Simulation summary

TASK gives a V_O carrying 2 extra H atoms near the amorphous Al₂O₃/orthorhombic Hf₀.₅Zr₀.₅O₂(100) interface (in the amorphous Al₂O₃, 0.0 Å away from interface 1) (remark: one site in one model; a metastable level in HSE06; the passivant doesn't stay bonded at the defect; a nearby site is lower; a lower state of another sort isn't counted; its depth differs with its charge; the same calculation in HSE06 missed its lab check) an E_t − E_V (+4/+3, o-Hf₀.₅Zr₀.₅O₂) of 3.76 eV.

r2SCAN gives O interstitial (O_i) near the interface, o-Hf₀.₅Zr₀.₅O₂(100) on a-SiO₂ (1.6 Å into the orthorhombic Hf0.5Zr0.5O2 from interface 2, bonded to 2 Hf + 1 O + 1 Zr at charge +2, bonded to 1 Hf + 2 Zr at charge -2) (remark: one site in one model; the same calculation in HSE06 missed its lab check) an E_t − E_V (+1/0, o-Hf₀.₅Zr₀.₅O₂) of 0.36 eV.